First-principles data

We ran the study of a defect (r2SCAN, along one configuration coordinate) on a Se-for-Br substitution (SeBr) in cubic Sr3SbBr3 (space group I4_132, No. 214) and found that its defect's Huang-Rhys factor is 35.6 and its room-temperature width of the acceptor's emission band is 0.38 eV.

When an As-for-Se substitution (AsSe) in orthorhombic silicon(IV) selenide is calculated with the study of a defect (r2SCAN+rVV10, along one configuration coordinate), the defect's Huang-Rhys factor is 6.0 and the room-temperature width of the acceptor's emission band is 0.31 eV.